Simulation summary

crystal & space group & case & method & paramagnetic DMFT band gap [eV] & maximum persistent local magnetic moment along one axis in the paramagnetic state (DMFT) [Bohr magnetons] & maximum root-mean-square z component of the instantaneous local moment in DMFT [Bohr magnetons] \\
\hline
Mn2 Ni1 & #139 & double counting: fixed, bands: r2scan, kelvin: 600 & r²SCAN+DMFT at 600 K with a fixed double counting, paramagnetic & 0.0 & 3.34 & 3.55 \\